Simulation summary

| Compound | Symmetry | Case | Theory | Result |
|---|---|---|---|---|
| trigonal SnNbZrS6 | P3m1 | - | DFT (LDA) | density of states within about 0.2 eV of the Fermi level 0.312 states/eV per atom |
| AlB2-type NbB2 | P6/mmm | - | DFT (LDA) | density of states within about 0.2 eV of the Fermi level 0.340 states/eV per atom; mean Fermi velocity 8.231 10⁵ m/s |
| Ta5Al | Cmmm | +1.5% uniaxial strain along [010] | DFT-PBEsol | density of states within about 0.2 eV of the Fermi level 0.945 states/eV per atom; energy relative to the unstrained cell 1.960 meV/atom; uniaxial stress, positive in tension 2.535 GPa |
| rhombohedral Cu5Ge | R32 | [11-20] axis strained by +1.5%, remaining dimensions unchanged | DFT-HSE06 | density of states within about 0.2 eV of the Fermi level 0.234 states/eV per atom; energy relative to the unstrained cell 1.527 meV/atom; uniaxial stress, positive in tension 2.463 GPa |
| Rb2AgF5 | P4/mmm | -1.5% uniaxial strain along [100] | DFT-PBEsol | density of states within about 0.2 eV of the Fermi level 0.644 states/eV per atom; energy relative to the unstrained cell 0.265 meV/atom; uniaxial stress, positive in tension -0.451 GPa |
| tetragonal AuRhNb | I4mm | - | DFT-r2SCAN | density of states within about 0.2 eV of the Fermi level 0.579 states/eV per atom; mean Fermi velocity 3.851 10⁵ m/s |
| tetragonal Pd5PtAs | P4/mmm | - | DFT-HSE06 | density of states within about 0.2 eV of the Fermi level 0.356 states/eV per atom |
| tetragonal PdIr4Nb5 | P4/mmm | - | DFT-r2SCAN | density of states within about 0.2 eV of the Fermi level 0.778 states/eV per atom |
| trigonal Co4Fe3Si2 | P-3m1 | - | DFT (LDA) | density of states within about 0.2 eV of the Fermi level 0.897 states/eV per atom; spin polarisation near the Fermi level -48.03 %; largest spin moment on one atom 2.563 μB |
| tetragonal SnTe2 | I4/mcm | - | r2SCAN-L | density of states within about 0.2 eV of the Fermi level 0.093 states/eV per atom |
| Hf2CAs | P63/mmc | -2% biaxial strain in the (0001) plane | DFT-PBEsol | density of states within about 0.2 eV of the Fermi level 0.588 states/eV per atom; energy relative to the unstrained cell 10.58 meV/atom; mean in-plane stress, positive in tension -4.587 GPa |
| hexagonal BaSi2 | P6/mmm | - | DFT-r2SCAN | density of states within about 0.2 eV of the Fermi level 0.583 states/eV per atom; mean Fermi velocity 5.864 10⁵ m/s |